pristine Ta(110), ordered monolayer of the carboxylic acid C13H10O2 (R-COOH → RCOO* + ½ H2, R = biphenyl-4-yl)
functional: rev-vdW-DF2
remark: this kind of calculation missed its lab check; at one density or more, a carboxylate has bent over, and binds through its carbon too
molecular areal density of lowest energy per molecule (candidates 3.72, 4.35 and 5.21): 3.72 molecules/nm²

bare Co(0001), ordered monolayer of the phosphonic acid C18H39O3P (R-PO(OH)2 → RPO3* + H2, R = octadecyl)
functional: r2SCAN+rVV10 on rev-vdW-DF2 geometries
remark: this kind of calculation missed its lab check
molecular areal density of lowest energy per molecule (candidates 3.17, 3.81 and 4.76): 4.76 molecules/nm²

bare (110) surface of NiAl, ordered monolayer of the sulfonic acid C18H38O3S (R-SO3H → RSO3* + ½ H2, R = octadecyl)
functional: rev-vdW-DF2
remark: this kind of calculation missed its lab check
coverage Γ with the lowest energy per adsorbed molecule (3.46 or 4.33): 4.33 molecules/nm²

clean monoclinic ZrO₂(001), ordered monolayer of the phosphonic acid C6H7O3P (R-PO(OH)2 → RPO3H* + H*, R = phenyl, H* on a surface anion)
functional: r2SCAN+rVV10 on rev-vdW-DF2 geometries
remark: this kind of calculation missed its lab check; at one density or more, includes a rearrangement of the surface; at one density or more, protons moved, so the layer isn't quite the equation's product
coverage Γ with the lowest energy per adsorbed molecule (2.48 or 3.73): 2.48 molecules/nm²

clean β-Ga₂O₃(010), ordered monolayer of the phosphonic acid C8H19O3P (R-PO(OH)2 → RPO3H* + H*, R = octyl, H* on a surface anion)
functional: BEEF-vdW on rev-vdW-DF2 geometries
remark: this kind of calculation missed its lab check; at one density or more, protons moved, so the layer isn't quite the equation's product; at one density or more, includes a rearrangement of the surface
molecular areal density of lowest energy per molecule (candidates 1.46, 2.91 and 4.37): 1.46 molecules/nm²

bare (100) surface of TiN, ordered monolayer of the carboxylic acid C12H24O3 (R-COOH → RCOO* + ½ H2, R = 11-hydroxyundecyl)
functional: r2SCAN+rVV10 on rev-vdW-DF2 geometries
remark: this kind of calculation missed its lab check
molecular areal density of lowest energy per molecule (candidates 3.2, 3.74 and 4.48): 4.48 molecules/nm²

adsorbate-free α-Al₂O₃(11̄02), ordered monolayer of the alcohol C10H5F17O (R-OH → RO* + H*, R = 1H,1H,2H,2H-perfluorodecyl, H* on a surface anion)
functional: optB88-vdW on rev-vdW-DF2 geometries
remark: this kind of calculation missed its lab check
molecular areal density of lowest energy per molecule (candidates 2.05, 2.74 and 3.08): 2.05 molecules/nm²